First-principles data

Calculations on ZnAgMg (space group P-6m2) with r2SCAN yield a nearest-neighbour bond length d(Ag–Zn) of 2.60 Å and a minimum Mg–Mg interatomic distance of 2.95 Å.
Calculations on Tl2Ce2MnSe6 (space group C2/m) with HSE06 yield a calculated lowest direct bandgap of 1.21 eV and a calculated band gap with SOC of 1.10 eV.
With r2SCAN+rVV10, we obtain for SnAgNaSe3 (space group P2_1/m) a ⟨V_Bader⟩(Na) of 9.5 Å3, a ⟨V_Bader⟩(Ag) of 21.7 Å3, a ⟨V_Bader⟩(Sn) of 17.4 Å3 and a ⟨V_Bader⟩(Se) of 33.6 Å3.
Calculations on Pt2Ir3La8 (space group P-1) with r2SCAN yield an elastic constant C11 of 82.0 GPa, an elastic constant C12 of 29.2 GPa, an elastic constant C13 of 45.2 GPa, an elastic constant C22 of 55.2 GPa, an elastic constant C23 of 33.6 GPa and an elastic constant C33 of 87.0 GPa.
Calculations on MnZr2 (space group P-3m1) with r2SCAN yield a perceptual lightness L* of 80, a CIELAB a* of -1, a b* coordinate in CIELAB colour space of 4 and a C* (CIELAB color) of 4.
With r2SCAN, we obtain for MnMoV2 (space group Fm-3m) an average Bader charge of V of 0.64 e, an average Bader charge of Mo of -0.80 e and an average Bader charge of Mn of -0.49 e.
Calculations on C6H8N2S4 (space group P2_1/c) with r2SCAN+rVV10 yield an energy separation between the two highest valence bands of 0.00 eV.
With r2SCAN+rVV10, we obtain for Ac3CeCs3S8 (space group R-3m) an effective mass of holes in the a–b plane of 1.5 m0 and a c-axis hole mass mh,c of 2.2 m0.
Calculations on Sm3NaSiS7 (space group P6_3) with r2SCAN (remark: 4f levels left out) yield a band gap pressure coefficient of -22.4 meV/GPa, a calculated volume deformation potential of the band gap aV of 1.59 eV, a calculated volume deformation potential of the minimum direct band gap of 1.10 eV and a bulk modulus of 71.3 GPa.
With r2SCAN, we obtain for RhCr3 (space group Pm-3n) a perceptual lightness L* of 81, a CIELAB a* of 0.00, a b* coordinate in CIELAB colour space of 0.00 and a C* (CIELAB color) of 0.00.
With r2SCAN+rVV10, we obtain for C6H16Cl4MnN2 (space group P2_1/m) an electron DOS mass mde of 26 m0, a conduction-band effective DOS at 300 K of 3.3e+21 cm^-3, an E(next same-spin CB) − E(lowest CB) of 0.00 eV, a m*_DOS,h of 16 m0, a 300 K effective density of valence-band states NV of 1.6e+21 cm^-3 and a valence-band separation Ev1 − Ev2 within the VBM spin channel of 0.00 eV.
Calculations on Ga2InTlCl8 (space group P-3) with r2SCAN+rVV10 yield an electron effective mass in the ab plane of 1.7 m0 and a me* along c of 0.97 m0.
With r2SCAN+rVV10, we obtain for IrCo5La12 (space group C2/m) an E_f of -0.03 eV per atom.
With r2SCAN, we obtain for Ag5Mg6 (space group Immm) a nearest-neighbour bond length d(Mg–Ag) of 2.80 Å.
With r2SCAN, we obtain for GaPt7Pd2Sb2 (space group Cmmm) a Ga 4p orbital occupancy per atom of 2.1, an occupied Ga 4p band center relative to the Fermi level of -5.09 eV, a Sb 5s orbital occupancy per atom of 1.7, an occupied Sb 5s band center relative to the Fermi level of -9.58 eV, a Sb 5p orbital occupancy per atom of 3.1 and an occupied Sb 5p band center relative to the Fermi level of -4.53 eV.
With r2SCAN, we obtain for PdRuSc6 (space group I4/mmm) a Sc 3d orbital occupancy per atom of 1.8, an occupied Sc 3d band center relative to the Fermi level of -1.31 eV, a Ru 4d orbital occupancy per atom of 7.6, an occupied Ru 4d band center relative to the Fermi level of -2.09 eV, a Pd 4d orbital occupancy per atom of 9.3 and an occupied Pd 4d band center relative to the Fermi level of -3.92 eV.
With r2SCAN+rVV10, we obtain for NbLiRb2S4 (space group P-1) an E_f of -1.44 eV per atom.
Calculations on Ir6MnTi (space group P4/mmm) with r2SCAN yield an E_f of -0.50 eV per atom.
With r2SCAN, we obtain for RuSnCa2O6 (space group P2_1/c) a max. atomic-sphere spin moment ms of 1.14 μ_B, a mean spin splitting ⟨ΔEs⟩ of the filled bands (topmost 1 eV) of 0.016 eV, a mean spin-splitting energy over the first 1 eV of the unoccupied bands of 0.016 eV and an energy of the lowest competing magnetic order relative to the lowest altermagnetic order of 0.6 meV per magnetic atom.
Calculations on Nb2CaF12 (space group C2) with HSE06 yield a calculated lowest direct bandgap of 7.70 eV and a calculated band gap with SOC of 7.64 eV.
With r2SCAN+U, we obtain for PtCoAgO4 (space group Imma) a CBM effective mass of 1.20 m0.
With r2SCAN, we obtain for MnAl5 (space group Pmma) a product of resistivity and electron mean free path along the least favourable axis of 34.2 ×10⁻¹⁶ Ω m².
Calculations on AuSmSb2 (space group P4/nmm) with r2SCAN+rVV10 yield a volume-normalized absorption cross section of a small nanosphere in water (400–700 nm) of 12 μm²/μm³ and a volume-normalized absorption cross section of a small nanosphere in water (700–1350 nm) of 5.0 μm²/μm³.
Calculations on C13H23N3O3 (space group P1) with r2SCAN+rVV10 shifted to the HSE06 gap yield a RI at 589 nm (vibration direction 18° from a) of 1.59, a refractive index for 589 nm light polarised at an angle of 43° to the b-axis of 1.61 and a refractive index at 589 nm at 30° to the c axis of 1.64.